{"compound": "otherwise H-covered Si(001)-2×1", "system": "reaction Ga(CH3)2* + H* → GaCH3* + CH4(g) (elimination from an adsorbed fragment; the group's CH3 leaves with the other site's H) at neighbouring atoms of two dimers in one row (Ge-Ga(CH3)2 and Ge-H), 2.36 nm² cell", "method": "r²SCAN+rVV10", "remark": "its k-points omit Γ, so the gap may be too wide", "theoretical gap of the thin slab with its surface states (before the step) [eV]": 1.99, "theoretical gap of the thin slab with its surface states (at the transition state) [eV]": 1.82, "theoretical gap of the thin slab with its surface states (after the step, with any gaseous product gone) [eV]": 1.94}
{"compound": "α-cristobalite SiO2(101) with 4.9 single silanols per nm²", "system": "reaction O-H* + Al(NMe2)3 → O-Al(NMe2)2* + HNMe2 (first ligand exchange), 1.63 nm² cell", "method": "HSE06-D3(BJ)//r²SCAN+rVV10", "theoretical gap of the thin slab with its surface states (before the step) [eV]": 7.75, "highest occupied level of the slab (before the step, relative to vacuum) [eV]": -9.20, "lowest unoccupied level of the slab (before the step, relative to vacuum) [eV]": -1.44, "theoretical gap of the thin slab with its surface states (after the step, with any gaseous product gone) [eV]": 4.92, "highest occupied level of the slab (after the step, with any gaseous product gone, relative to vacuum) [eV]": -5.90, "lowest unoccupied level of the slab (after the step, with any gaseous product gone, relative to vacuum) [eV]": -0.97}